Simulation summary

Task: estimate the r2SCAN result for Ge migration by the interstitial mechanism in cubic Sc2O3 [Ia-3] (path: the lowest for long-range travel, charge +4) (remark: a rival form or path lies close; it may have changed its form; not checked against measurements).
Answer: migration energy at +2% biaxial strain in the (001) plane for the most favorable orientation 1.156 eV